DFT results

| Formula | Functional | Remark | Result |
|---|---|---|---|
| one Cl atom on free-standing monolayer h-BN with a divacancy | rev-vdW-DF2 on r2SCAN+rVV10 geometries | r2SCAN+rVV10 missed the one such barrier measured; bonds of the sheet break open; partly strain, at r2SCAN+rVV10's lattice constant | TS energy for crossing the sheet (free-atom reference) -3.26 eV; energy relative to ½ Cl2 (at the transition state for passing through) -1.84 eV; energy relative to an adatom on the pristine sheet (at the transition state for passing through) -2.52 eV |
| one K atom on a free-standing pristine ZrS2 monolayer with the octahedral 1T structure | rev-vdW-DF2 on r2SCAN+rVV10 geometries | the same calculation in r2SCAN+rVV10 missed its lab check; may not be converged | E_TS − E_free atom for penetration through the sheet 2.97 eV |
| single Hf adatom on a free-standing pristine 1H-MoS2 monolayer | HSE06+rVV10 on r2SCAN+rVV10 geometries | the same calculation in r2SCAN+rVV10 missed its lab check | E_TS − E_free atom for penetration through the sheet -0.64 eV |
| one Re atom on free-standing monolayer h-BN with a single B vacancy whose 3 rim atoms are replaced by O | r2SCAN+rVV10 | this method missed its lab check; the top is a crossing of two electronic states; a second code binds it more weakly | E_TS − E_free atom for penetration through the sheet 1.47 eV |
| single Nb adatom on a free-standing pristine 1H-MoTe2 monolayer | RPBE on r2SCAN+rVV10 geometries | the same calculation in r2SCAN+rVV10 missed its lab check; the top is a crossing of two electronic states | E_TS − E_free atom for penetration through the sheet -1.03 eV |
| one Mo atom adsorbed on a freestanding 1H-MoS2 monolayer bearing one upper-surface V_S, at 4% biaxial tension | RPBE on r2SCAN+rVV10 geometries | the same calculation in r2SCAN+rVV10 missed its lab check; the top is a crossing of two electronic states; a lower path may be missing | E_TS − E_free atom for penetration through the sheet -1.32 eV; energy change from an adatom on the pristine sheet to the transition state for crossing the sheet -0.22 eV |
| isolated W atom on substrate-free 1H-MoSe2 single layer with two side-by-side through-thickness Se divacancies | HSE06+rVV10 on r2SCAN+rVV10 geometries | the same calculation in r2SCAN+rVV10 missed its lab check | E_TS − E_free atom for penetration through the sheet -5.61 eV; energy change from an adatom on the pristine sheet to the transition state for crossing the sheet -4.05 eV |
| one F atom on free-standing monolayer h-BN with a four-atom hole (one N and its three neighbours) whose 6 rim atoms are replaced by O | r2SCAN+rVV10 | not checked against measurements; roughly relaxed, and needn't be a minimum or a saddle | energy relative to the free atom (held at the neck of the widest channel) -0.13 eV |